formula, symmetry, experimental value, theory, remark, formation energy [eV per atom]
monoclinic W2GeSi3, "Cm, No. 8", -, r2SCAN, -, -0.18
tetragonal Nb2N (diniobium nitride), "I41/amd, No. 141", Nb2N (Co2N type): formation enthalpy = -59.4 kcal/mol (298 K), SevenNet-l3i5 (machine-learned potential), doubtful: it relaxed to a cell whose proportions differ from the given one's by over 8%, -0.80
rhombohedral In5N2As2Sb, "R3m, No. 160", -, PET-MAD-S 1.6 (machine-learned potential), -, 0.03
monoclinic Cu5Pb, "C2/m, No. 12", -, r2SCAN, -, 0.17